Computed values

1. ZnGaInO4 (space group No. 10), Al(Zn), Ga and Zn ordered in rows, charge +1, Cs symmetry, local vibrational mode: the highest of 2: DFT (r2SCAN) (remark: its lab check passed, but had no case like this; may lie within the host's longitudinal optical band) harmonic wavenumber ν̃ 731 cm^-1
2. a-SiO2 (4.1 OH/nm²), reaction O-H* + Ru(dmbd)(CO)3 → O-Ru(CO)3(dmbd·H)* (Ru(dmbd)(CO)3 = tricarbonyl(2,3-dimethylbutadiene)ruthenium) at a full inhibitor layer of butylphosphonic acid (bound by BuPO3H2 + OH* → PC4H10O3* + H2O; 3.4 per nm²), supercell area 1.45 nm², p_gas = 10 Pa: transition-state theory on r2SCAN+rVV10 (remark: not checked against measurements; from a constrained structure, not a true saddle; one patch of a glass that a learned potential made; the final products' energy is unknown; the slab has a lower form; with estimated vibrations) log10 of net reaction events per site per second at 150 °C, disregarding competing reactions -55.8, log10 of net reaction events per site per second at 250 °C, disregarding competing reactions -45.3, log10 of net reaction events per site per second at 350 °C, disregarding competing reactions -38.2